Calculated properties

1. reaction RhCl(PF3)2* → RhCl(PF3)* + PF3* on Si-terminated MnP-type RhSi(011) (axes b < a < c): rev-vdW-DF2 (remark: it probably has a faster way to split) Rh-P bond length in the transition state (breaking bond) 2.94 Å, imaginary frequency of the transition state (magnitude, rigid slab) 51 cm^-1, transition-state net Bader charge of the adsorbate -1.04 e, zero-point energy contribution to the forward activation barrier -0.01 eV
2. clean C54-TiSi2(001) surface, reaction Ru(tmm)(CO)3 → Ru(tmm)(CO)2* + CO* (Ru(tmm)(CO)3 = tricarbonyl(trimethylenemethane)ruthenium) at a full inhibitor layer of aniline (bound by aniline → C6H6N* + H*; 4.5 per nm²), less one molecule per cell,, supercell area 1.57 nm², p_gas = 10 Pa: transition-state theory on rev-vdW-DF2//r²SCAN+rVV10 (remark: not checked against measurements; a spectator ligand has slipped on or left its metal; from a constrained structure, not a true saddle; other bonds change too; the inhibitors move aside, over an unknown barrier; the product can fall back, so it assumes a further step that takes 1 s; the slab has a lower form; the top may be a constrained point on the way into the layer; with estimated vibrations) log10 of the net rate per site in s⁻¹ at 150 °C, ignoring competing reactions -21.8, log10 of the net rate per site in s⁻¹ at 250 °C, ignoring competing reactions -20.5, log10 of the net rate per site in s⁻¹ at 350 °C, ignoring competing reactions -19.7
3. a-Al2O3 with an OH site density of 7.2 sites/nm², dicarbonyl(methylcyclopentadienyl)(nitrosyl)molybdenum adsorbed on a full inhibitor layer of bis(dimethylamino)dimethylsilane (bound by SiMe2(NMe2)2 + H* → SiC4H12N* + C2H7N; 1.8 per nm²), less one molecule per cell,, 1.11 nm² supercell: transition-state theory on HSE06-D3(BJ)//r²SCAN+rVV10 (remark: not checked against measurements; one patch of a glass that a learned potential made; the slab has a lower form; with estimated vibrations) Arrhenius activation energy Ea,des for desorption of the intact molecule, T = 250 °C 1.05 eV, decadic logarithm of the molecular desorption rate constant in s⁻¹ at 150 °C 6.7, decadic logarithm of the molecular desorption rate constant in s⁻¹ at 250 °C 9.1, decadic logarithm of the molecular desorption rate constant in s⁻¹ at 350 °C 10.7
4. thermal ALD of RuAl on Al-terminated RuAl(100) from Ru(EtCp)2, then Al(N(CH3)2)3, then H2, doses: 10 Pa for 2 s then 100 Pa for 10 s then 100 Pa for 10 s, with 5 s purges: a mean-field microkinetic model on optB88-vdW//rev-vdW-DF2 (worse than guessing on published processes) (remark: this model missed its lab check; depends on steps whose barriers are unknown; the model has no sink for the precursor's carbon, so any that stays limits growth; no growth of RuAl, with solid AlN favoured; that may be false, as this functional puts deposition too far uphill; not yet steady) net Al deposition per ALD cycle at 200 °C 0.044 atoms/nm², net Ru deposition per ALD cycle at 200 °C 0.00 atoms/nm²
5. Cu (#225), free-standing (111) nanofilm (thickness 0.21 nm), number of atomic layers N = 1: r2SCAN (remark: not checked against measurements) excess energy with respect to bulk at 0 K 0.931 eV per atom, energy relative to bulk, normalised to the nominal surface area (T = 0 K) 1.35 J m⁻²
6. (0001) face of beta-Si3N4 carrying 6.0 NH2 sites and 6.0 NH sites per nm², band of the bend of NH bonded to two Si (mixed with the wag of NH2 bonded to Si; the lower in wavenumber of 2 such; 9 modes per cell), cell area 1.5 nm²: PBEsol (remark: not checked against measurements; rough, from few k-points) in-plane infrared intensity Ix + Iy per cell 1100 km/mol
7. reaction Hf(N(CH3)2)N* → HfN* + N(CH3)2* on Hf/N-terminated HfN(100): harmonic transition-state theory on optB88-vdW//rev-vdW-DF2 (remark: the same calculation in rev-vdW-DF2 missed its lab check on barriers; the program warned about an electronic state) log10 k_fwd (s⁻¹) at 200 °C 3.6, log10 k_fwd (s⁻¹) at 300 °C 5.2, log10 k_fwd (s⁻¹) at 400 °C 6.3, log10 of the reverse rate constant in s⁻¹ at 300 °C, per site at unit coverages 8.2
8. tetragonal (P42/nmc) Hf0.5Zr0.5O2 with Pb on 9.38% of the cation sites and compensating vacancies on 4.69% of the O sites, stress-free, one quasi-random Zr15Hf14Pb3O61 cell: PBEsol (remark: the same calculation in r2SCAN+rVV10 missed its lab check; the tetragonal cell is distorted, and is tetragonal only on average) εr^S (static, mean) 30.2, lowest eigenvalue of the clamped static dielectric tensor 26.1, intermediate principal low-frequency dielectric constant at constant strain, ionic plus electronic 31.0, highest principal static k value at fixed strain 33.5
9. CH2NH2 adsorbed on Si-terminated ZrSi2(021) (axes c < a < b): r²SCAN+rVV10//rev-vdW-DF2 (remark: the same calculation in rev-vdW-DF2 missed its lab check) ΔEf (vs. CH4(g), NH3(g), H2(g)) -0.14 eV
10. the Zr vacancy on Si-terminated CrB-type ZrSi(010), ideal cut, lowest-energy termination: PBEsol + transition-state theory with r²SCAN vibrations (remark: the same calculation in r2SCAN missed its lab check on pure metals' adatoms) log10 of the defect diffusion coefficient along [001] in cm²/s at 300 °C -25.3, lg(δD) for surface mass transport parallel to [001], δD in cm³/s, T = 100 °C, stoichiometric crystal -71.5, lg(δD) for surface mass transport parallel to [001], δD in cm³/s, T = 300 °C, stoichiometric crystal -49.2, lg(δD) for surface mass transport parallel to [001], δD in cm³/s, T = 400 °C, stoichiometric crystal -43.1
11. HfO2/GaAs(110) interface, Ga atom (bonded to 4 As at 2.44 to 2.46 Å; 7.1 Å into the GaAs from the interface) in a stack: PBEsol ΔSCF on HSE06 geometries (remark: atoms' shifts narrowly missed their lab check; one small model of the interface) Ga 2p chemical shift from the average binding energy in the bulk-like region of the GaAs 0.01 eV, gallium 2p binding energy shift excluding final-state effects, measured from the average line inside the GaAs 0.01 eV, total minus initial-state Ga 2p core-level shift (both relative to the mean line inside the GaAs) 0.00 eV
12. isolated system of one neutral neon atom and one neutral scandium atom, lowest electronic state found, positive when Sc carries the partial positive charge: scalar-relativistic r²SCAN dipole at 1.5 Å internuclear separation -1.73 D, dipole at 1.6 Å internuclear separation -1.86 D, dipole at 1.8 Å internuclear separation -2.16 D, dipole at 2 Å internuclear separation -2.39 D, dipole at 2.2 Å internuclear separation -1.75 D, dipole at 2.4 Å internuclear separation -1.52 D
13. gas-phase dissociative electron attachment e⁻ + Zn(iPr)2 → Zn(iPr) + iPr⁻: PBE0-D3(BJ)//ωB97X-D3(BJ) (remark: not checked against measurements) thermochemical threshold Eth(0 K) 2.76 eV
14. amorphous form of In2O3, In atom (bonded to 5 O; to 6 O without the defect; 3.88 Å from the defect) at an O vacancy (charge +2; the missing O was bonded to 4 In; nearest metals In at 2.1 Å, In at 2.2 Å, In at 2.3 Å, In at 2.7 Å and In at 3.5 Å): HSE06 on r²SCAN geometries (remark: such values missed their lab check, which had only other elements; a learned potential made the glass; the structure isn't a minimum in HSE06; includes a lasting rearrangement of the glass) ¹¹⁵In nuclear quadrupole coupling constant (C_Q) 253 MHz
15. ZnS (#216), coherent twin interface on the (111) plane, rotation-type twin, compressed by 3% perpendicular to the fault plane, constant-stress enthalpy including the work term: LDA on r²SCAN geometries electron potential energy discontinuity at the fault, positive if higher on the cation-face side 0.006 eV
16. gas-phase reaction Al(Me-amd)Cl2 → Al(CH3)Cl2 + CH3NCNCH3, Me-amd: N,N'-dimethylacetamidinate: PBE0-D3(BJ) (remark: not checked against measurements) heat of reaction, ΔH, at 298 K 285.8 kJ/mol, entropy change of the reaction at 298 K and 1 bar 194 J/(mol K)